## PbNbO3 (Pm-3m, #221)
WC results
density of states within about 0.4 eV of the Fermi level: 0.391 states/eV per atom

## VCr3 (Cmcm, #63)
WC results
calculated band gap: 0.0 eV

## Cd2ZnS2Te (Cm), (010) surface, 6.2 Å film
r2SCAN results
surface energy: 0.4 J/m²

## Y2CuAl3 (P3m1, #156)
BEEF-vdW results
density of states within about 0.2 eV of the Fermi level: 0.454 states/eV per atom

## (001)-oriented Sc5TiIn6 surface (Immm, #71), 13.3 Å thick film
HSE06 results
remark: doubtful: it includes the strain energy of another functional's geometry
surface energy: 1.1 J/m²

## Ga4N3P (R3m, #160), neutral vacant gallium site (VGa) (site 2 of 4), simulation box of 32 atoms
OFR2 results
density of states within about 0.4 eV of the Fermi level: 0.204 states/eV per atom

## TiW2 (Fd-3m, #227), neutral vacant tungsten site (VW), simulation box of 24 atoms
PBEsol results
density of states within about 0.4 eV of the Fermi level: 0.783 states/eV per atom

## ScCu4In3O8 (P2/m), S substituting for O (site 2 of 4), 1 in 16
r2SCAN results
substitution energy: 2.8 eV

## Nb4Rh (R-3m, #166)
r²SCAN-L results
density of states within about 0.2 eV of the Fermi level: 0.863 states/eV per atom

## LaYO4 (Cm, #8)
MACE-MPA-0 (machine-learned potential) results
formation energy: -3.1 eV per atom

## Ta2VCr (P4/mmm, #123)
HSE06 results
volume: 15 Å³ per atom

## Pd3C (P6322)
PBEsol+DMFT results
largest lasting moment of a d shell in the paramagnet: 0.020 μB
largest instantaneous moment of a d shell: 0.833 μB
mass enhancement of the quasiparticles: 1.049